Compound	Space group	Case	Method	Calculated minimum vertical band gap [eV]
GaNbO₄	P2₁/c, monoclinic	constrained to the AlNbO₄ lattice	DFT-PBE	2.265
ScCu₂AlO₄	P3̄m1, trigonal	-	DFT-PBE	2.269